Computed values

ThSF2 (Pmmn) by r²SCAN => F–F nearest-neighbor distance 2.44 Å, nearest-neighbour bond length d(Th–F) 2.45 Å, nearest-neighbour bond length d(Th–S) 2.90 Å
Mn$_2$Rh$_3$Ir$_2$ (C2/m) by r²SCAN => EFG V$_{zz}$ (Mn) -1.00 ×10²¹ V/m², (V$_{xx}$ − V$_{yy}$)/V$_{zz}$ at the Mn site 0.81, Mn quadrupolar coupling constant C$_Q$ (absolute value) 8.01 MHz, highest Mn NQR frequency 2.18 MHz
YPtCuSi$_2$ (I-4m2) by r²SCAN => density of electronic states at ε$_F$ 0.31 per eV per atom
NaCeSn$_2$Br$_8$ (P2/m) by r²SCAN+U => enthalpy of formation -1.43 eV/atom
AcIrSbO (P4/nmm) by r²SCAN => real permittivity ε′ at 633 nm 10, ε$_2$ at 633 nm 9.3
C6H16Cl2CuN8O2S2 (P21/c) by r²SCAN+rVV10 => effective electron mass at 5° to the [101] direction 48 m_0
Bi16O25 (I-42m) by r²SCAN => hole effective density of states (Nv) at 300 K 1e+20 cm⁻³, VB1–VB2 splitting in the spin channel of the VBM 0.17 eV, energy separation between the spin-up and spin-down valence-band maxima 0.12 eV
Sr5YZn6 (Cmmm) by r²SCAN => elastic constant C$_{44}$ 22.4 GPa, elastic constant C$_{55}$ 23.5 GPa, elastic constant C$_{66}$ 15.5 GPa